LDA on r²SCAN+rVV10 geometries run on isolated HfO2(100) slab of 8 cation layers cleaved from the bulk polar orthorhombic Pmn21 phase, indexed on a 3.4 × 5.1 × 3.8 Å cell, with 3 H2O taken up on each face per 39 Å² cell (remark: not checked against measurements) finished: excess energy over the bulk monoclinic (P21/c) polymorph and free H2O molecules at 0 K = -11.2 meV per cation, E(parent bulk) − E(monoclinic P21/c bulk) = 101.0 meV per cation